Computed values

At the r2SCAN+rVV10 level, F-43m GaP (110) covered by R-3m RbDyO2 (10-14) shows a work of separation of 0.63 J/m², a minimum distance across the interface d_min of 1.84 Å and a dipole potential step across the interface of -2.05 eV.

According to r2SCAN with hybrid band edges, amorphous Y0.8Mg0.2O1.4 on GaN (remark: a learned potential made the glass) has a hole barrier height of 1.029 eV.

At the r2SCAN level, Ni2B on Ga2AsP(110) shows an energy per unit interface area of 1.23 J/m².

According to r2SCAN, amorphous Si0.7Al0.3O1.59N0.18 on GaN (remark: a learned potential made the glass) has a gate insulator density ρ_ins of 2.367 g cm⁻³ and an electronic dielectric constant of the gate insulator of 2.336.

According to r2SCAN, CrB/AlN (000-1) has an energy per unit interface area of 3.60 J/m².

At the r2SCAN+rVV10 level, Ni (001) bonded to MgTiO3 (10−14) (remark: this method failed a lab check: a work of adhesion's change between two substrates) shows a work of separation of 1.61 J/m², an adhesion energy Wad (capped at twice the metal's surface energy) of 1.61 J/m² and a Young's contact angle of 117 °.

At the r2SCAN+rVV10 level, I4/mmm TaNi2 (110) covered by Pm-3m MgPd (111) shows a work of separation of 3.43 J/m², a minimum distance across the interface d_min of 2.44 Å and a Φ(MgPd) − Φ(TaNi2) of -0.49 eV.

According to r2SCAN with HSE06 band edges, PtSn/α-Ga2O3 (0001) (remark: this method failed its lab check) has an n-type barrier height of 1.61 eV and a p-type barrier height of 3.02 eV.

According to r2SCAN with HSE06 band edges, NbB/GaN (0001) (remark: this method failed its lab check) has an n-type barrier height of 0.84 eV and a p-type barrier height of 2.31 eV.

According to r2SCAN+rVV10, F-43m ZnSe (111)A covered by Fm-3m Rh (111) has a minimum distance across the interface d_min of 2.32 Å and a dipole potential step across the interface of -0.21 eV.

At the r2SCAN+rVV10 with HSE06 band edges level, P63/mmc Zn(0001) on I4mm BaSrTi2O6(110) [perovskite (100)] (remark: this method failed a lab check: a barrier's change between two metals on one substrate) shows an n-type barrier height of 1.24 eV and a p-type barrier height of 2.07 eV.

At the r2SCAN+rVV10 with HSE06 band edges level, CuAu(101) on KCl(001) (rock salt structure) shows an n-type barrier height of 2.88 eV.

At the r2SCAN+rVV10 level, F-43m InP(110) on I-42d ZnGeAs2(101) shows a work of separation of 0.88 J/m², a minimum distance across the interface d_min of 2.25 Å and a dipole potential step across the interface of 0.11 eV.

According to r2SCAN+rVV10, I4/mmm Ba4Sb2O (001) covered by P4/mmm Ba2Nb5O9 (001) has a minimum distance across the interface d_min of 2.69 Å and a dipole potential step across the interface of -0.70 eV.

According to HSE06 + spin-orbit coupling, InAs/GaAs0.25Sb0.75 on GaSb(001) has a conduction band offset (GaAs0.25Sb0.75 relative to InAs) of 0.580 eV, a valence band offset (InAs relative to GaAs0.25Sb0.75) of -0.518 eV, a calculated energy gap of InAs of 0.263 eV and a calculated energy gap of GaAs0.25Sb0.75 of 0.325 eV.

At the r2SCAN level, Zr3Cu4Si2/6H-SiC (0001) shows an energy per unit interface area of 1.06 J/m².

At the r2SCAN+rVV10 with HSE06 band edges level, P63/mmc LiO (10-12)/Pnma Mg2SiO4 (100) shows a valence band offset (LiO relative to Mg2SiO4) of 1.63 eV and a conduction band offset (LiO relative to Mg2SiO4) of -0.79 eV.

At the r2SCAN+rVV10 level, Co (0001) bonded to SrO-terminated SrTiO3 (001) (remark: this method failed a lab check: a work of adhesion's change between two substrates) shows a work of separation of 0.98 J/m², an adhesion energy Wad (capped at twice the metal's surface energy) of 0.98 J/m² and a Young's contact angle of 128 °.

At the r2SCAN+rVV10 level, F-43m CdTe (110) covered by P6/mmm YGa2 (10-11) shows a minimum distance across the interface d_min of 2.59 Å and a dipole potential step across the interface of -0.13 eV.

According to r2SCAN+rVV10 with HSE06 band edges, a Fm-3m InTe (111) contact to P-3m1 SnSe2 (0001) (remark: this method failed a lab check: a barrier's change between two metals on one substrate) has an n-type barrier height of 0.14 eV and a p-type barrier height of 1.13 eV.

At the r2SCAN+rVV10 level, P-4m2 AlInP2 (100) [zincblende (110)] covered by Pbam PbZrO3 (001) shows a work of separation of 1.29 J/m², a minimum distance across the interface d_min of 1.75 Å and a dipole potential step across the interface of -2.34 eV.

According to r2SCAN, the interface between La0.7Ti0.3ON0.43 and GaN (remark: a learned potential made the glass) has a gate insulator density ρ_ins of 5.390 g cm⁻³ and an electronic dielectric constant of the gate insulator of 4.971.

At the r2SCAN+rVV10 with HSE06 band edges level, a Pm-3m FeNi3 (110) contact to Fm-3m HfO2 (110) (remark: this method failed a lab check: a barrier's change between two metals on one substrate) shows an n-type barrier height of 2.11 eV and a p-type barrier height of 3.32 eV.

At the r2SCAN with hybrid band edges level, the interface between ZrO2 and SiGe (remark: a learned potential made the glass; this method failed its lab check) shows an electron barrier height of 1.451 eV and a hole barrier height of 3.116 eV.